We ran MS0 on IrSb2 [Fm-3m, cubic] and found that its electronic density of states near the Fermi level (within about 0.2 eV) is 0.454 states/eV per atom and its average Fermi velocity is 7.167 10⁵ m/s.
We ran r²SCAN on CrMoSi3C5 [R3m, rhombohedral] and found that its electronic density of states near the Fermi level (within about 0.2 eV) is 0.133 states/eV per atom, its spin polarization P close to the Fermi level is 15.38 % and its largest on-site spin moment is 1.962 μB.